Calculated properties

Crystal  Symmetry  Case  Theory  Remark  Result  expt.
tetragonal CeO2  No. 136  -  DFT (LDA)  -  density 6.290 g/cm³; mean distance to the nearest neighbour 2.224 Å; lattice constant a 5.026 Å; lattice constant c 3.598 Å; shortest distance from Ce to another atom 2.224 Å  CeO2 (Fm-3m): density 7.3 g/cm³ (given as specific gravity)
HfSn2S5Se  -  sheet, -0.75% biaxial strain in its plane  optB88-vdW  doubtful  ionization energy 6.76 eV  -